Simulation summary

- Ba$_4$Pb$_2$HfO$_8$ (barium lead hafnium oxide) (space group I4/mmm): SevenNet-0 (machine-learned potential) bulk modulus B$_0$ 74 GPa
- ScTiVIr2 (space group I-4m2): r²SCAN bulk modulus B$_0$ 177 GPa
- Y$_2$Ir$_6$B (yttrium iridium boride) (space group Fm$\bar{3}$m): PBEsol bulk modulus B$_0$ 246 GPa
- CsNa$_2$F$_3$ (cesium sodium fluoride) (space group Immm): SevenNet-l3i5 (machine-learned potential) bulk modulus B$_0$ 29 GPa
- Nb$_8$Sn$_3$AuC$_4$ (niobium tin gold carbide) (space group Imm2): PET-OMat-S (machine-learned potential) bulk modulus B$_0$ 164 GPa
- P2Se3 (space group P21/c): PET-OMat-S+D3(BJ) (machine-learned potential) (remark: doubtful: it relaxed to a cell whose proportions differ from the given one's by over 8%) bulk modulus B$_0$ 18 GPa
- TiVW (space group P4/nmm): PET-OMAD-S (machine-learned potential) bulk modulus B$_0$ 157 GPa
- VNi$_2$Si$_3$ (vanadium nickel silicide) (space group P$\bar{4}$m2): PET-OMat-S (machine-learned potential) bulk modulus B$_0$ 160 GPa